Calculated properties

substitutional N at the O site in a-InGaZnO with In:Ga:Zn = 10:1:1, original O-site coordination: 1 Ga + 2 In at 1.84, 2.04 and 2.14 Å, respectively
functional: DD-PBE0
remark: a learned potential made the glass; not checked against measurements, and a related check on crystals missed; one site in one model
transition level below conduction band (+1/-1): 0.91 eV
transition level above valence band (+1/-1): 1.79 eV

post-reactive complex for In(CH3)3 + AlCl3 → In(CH3)2Cl + Al(CH3)Cl2 (ligand exchange, gas phase), multiplicity = 1
functional: ωB97X-D3(BJ)
entropy at 298 K and 1 bar relative to the separated reactants: -169.8 J/(mol K)
In-Cl distance (additional bond between the two reactants): 2.59 Å
In-Cl Mayer bond order (additional bond between the two reactants): 0.41
total Hirshfeld charge on the first reactant's atoms: 0.14 e

gaseous Mg(acac)2(SMe2), acac: acetylacetonato
functional: PBE0-D3(BJ)
dipole moment: 1.92 D
HOMO energy: -6.30 eV
calculated HOMO-LUMO gap: 5.35 eV
zero-point energy: 796.8 kJ/mol
standard entropy at 298 K: 683 J/(mol K)
harmonic wavenumber of the strongest infrared band: 1661 cm-1

cyclo[C(CHCH2)CHCHCHCHCH](ads) + O(ads) → cyclo[C(CHCH)CHCHCHCHCH](ads) + OH(ads) on Ru(0001)
functional: optB88-vdW//rev-vdW-DF2
remark: not checked against measurements
reaction energy (each species adsorbed separately): 0.54 eV

amorphous SiO2 surface with an OH density of 4.1 nm⁻², inhibitor layer of chlorotrimethylsilane (bound by SiMe3Cl + H* → SiC3H9* + HCl), in-plane cell area 1.45 nm²
functional: HSE06-D3(BJ)//r²SCAN+rVV10
remark: r2SCAN+rVV10 missed its lab check on layers' densities and losses; one patch of a glass that a learned potential made; the slab has a lower form; this layer may not form
saturation coverage (until sites run out or further molecules gain over 0.5 eV less than the first): 2.8 molecules per nm²

V_O with 2 added F near the a-HfO2/a-InGaZnO4 interface, within non-crystalline HfO2, 0.0 Å from interface no. 1
functional: HISS
remark: one site in one model; shallow levels aren't counted; includes a wider rearrangement of the stack
stable charge with the Fermi level at the VBM of amorphous InGaZnO4: 2 e
stable charge with the Fermi level at the CBM of amorphous InGaZnO4: 0.00 e

reduced-density amorphous InGaZnO4 (ρ = 5.24 g cm⁻³), O atom (bonded to 2 In, 1 Ga and 1 Zn at 2.08 to 2.33 Å), quenched sample no. 1, free of defects
functional: r²SCAN with semicore states
remark: such values missed their lab check; a learned potential made the glass
quadrupole coupling C_Q of ¹⁷O: -3.15 MHz

the gas-phase dissociative electron attachment e⁻ + FeCpH(CO)2 → FeH(CO)2 + Cp⁻
functional: r²SCAN-D4//ωB97X-D3(BJ)
remark: not checked against measurements; the double hybrid and the other functionals disagree; a ground state's spin is unsure
thermochemical threshold energy at 0 K: 2.93 eV